Simulation summary

- SiTe (Cmc2_1, orthorhombic): HSE06+D3(BJ) lowest ω_opt(Γ) (< 0 if imaginary) 63.39 cm^-1
- K2ScSbTe3S (Pm, monoclinic): DFT (PBEsol) lowest ω_opt(Γ) (< 0 if imaginary) 45.56 cm^-1, mean clamped-ion dielectric constant 9.701, zero-frequency electronic refractive index (directional average) 3.115
- YScGe2O7 (C2, monoclinic), (001) plane strained biaxially by -2.4%, remaining dimensions unchanged: HSE06 hybrid DFT calculated E_g (direct) 6.234 eV, E_strained − E_unstrained 15.84 meV/atom, direction-averaged in-plane stress σ_ip (positive for tension) -8.384 GPa
- MoWB (Cmcm, orthorhombic), in the unit cell of NbWB: optB86b-vdW DOS near E_F (about ±0.2 eV) 0.447 states/eV per atom
- MgRh2Si (Fm-3m, cubic): rSCAN cell volume per atom 13.2 Å3/atom
- NbSe (P-6m2, hexagonal): MS-PBEl cell volume per atom 17.6 Å3/atom
- W2Nb2Si3Ge (Pm): DFT (PBEsol) ρ(300 K) 26.7 uOhm cm
- Mn5SSe3Te (R3m): r2SCAN meta-GGA (remark: not the ground state) max. atomic spin moment m_s 4.564 Bohr magnetons